Computed values

Crystal; Space group; Functional; Result; lab value
Lu2Co(SeO4)2(TeO3)2; P-1; r2SCAN+U; E_form -1.80 eV/atom; -
TaNbCu2Al2(113) slab; Amm2, no. 38; r2SCAN; specific surface energy 2.42 J/m2; -
YAlSiTe; P-3m1, no. 164; r2SCAN+rVV10; V/N 26.0 Å³ per atom; -
Cu2S; P21; r2SCAN+rVV10; "mass per unit volume 6.12 g/cc; formation energy with respect to competing phases 27 meV atom⁻¹; E_coh per atom 3.98 eV/atom"; "Cu2S (chalcocite, P21/c): density = 5.785 g/cm³; Cu2S (phase not stated): cohesive energy = 3.55 eV per atom (heats of formation)"
LiZr2TaC2O2(0001) slab; R-3m, no. 166; PBEsol; workfunction 1.42 eV; -
NbMoC; P4/nmm, no. 129; r2SCAN; "G 150 GPa; modulus of elasticity 380 GPa"; -
TaVO5; Pnma; r2SCAN+U; "G 47 GPa; modulus of elasticity 126 GPa"; -
Gd8AgGa7O24; P21/c, no. 14; r2SCAN; E_form -2.78 eV/atom; -